Computed values

trigonal Al5 B1 N6 in P31m (+2% uniaxial strain along [0001]) was studied in HSE06+BSE, where its refractive index at 589 nm with excitons equals 2.170.
Within G0W0+BSE, BeZn2Te3 in P3m1 (at 1 GPa) is found to have a refractive index at 589 nm with excitons of 3.062.